Simulation summary

According to DFT-PBEsol, Ba2 Nb1 O6 Sn1 (space group #225) has a formation enthalpy of -2.6 eV per atom.
At the SG4 level, B1 Te1 (space group #166) (remark: doubtful: it includes the strain energy of another functional's geometry) shows a formation enthalpy of 0.2 eV per atom.